DFT results

* SrNiF6(11-20) surface [R-3m, No. 166], 10.7 Å thin film: r²SCAN-L ionization potential 8.82 eV
* BaAu2P4(100) surface [Fddd, No. 70], 8.2 Å thin film: LDA (remark: doubtful: it includes the strain energy of another functional's geometry) specific surface energy 1.09 J/m2
* Y2SSeH2 [P-3m1]: r²SCAN+rVV10 electron effective mass 0.30 m_0
* NaLiN6 [P2/m, No. 10]: BLYP+D3 electron effective mass 1.20 m_0